DFT results

When an atomically thin sheet of trigonal GaAlSeS (#164) (4 layers) is calculated with r²SCAN, the calculated electronic band gap is 1.86 eV.
When the (11-20) surface of hexagonal Nb4AlC2As (#187) (4.8 Å film) is calculated with HSE06, the calculated electronic band gap is 0.00 eV.